Simulation summary

| compound | symmetry | theory | electronic DOS in a window of about ±0.2 eV centered on the Fermi energy [states/eV per atom] |
|---|---|---|---|
| intermetallic Au₃Pd₃In₂Sn | P3m1 | DFT-PBE | 0.312 |